Computed values

At the PET-MAD (a learned potential) level, oxygen on a monolayer of Al on Ag(111) at +3% strain shows an energy of adsorption of oxygen at 1/4 ML surface coverage of -5.27 eV, an energy of adsorption of additional oxygen from 1/4 up to 1/2 monolayer coverage of -5.65 eV, a differential O adsorption energy from 1/2 to 1 ML of -6.90 eV and a vertical vibrational frequency of oxygen at a coverage of 1/4 monolayer of 303 cm^-1.

At the r2SCAN (four layers) level, oxygen on Pt(111) at +7% strain shows an energy of adsorption of oxygen at 1/4 ML surface coverage of -1.78 eV, an energy of adsorption of additional oxygen from 1/4 up to 1/2 monolayer coverage of -1.40 eV, a differential O adsorption energy from 1/2 to 1 ML of -0.41 eV and a work function at 1/4 ML relative to the clean surface of 0.14 eV.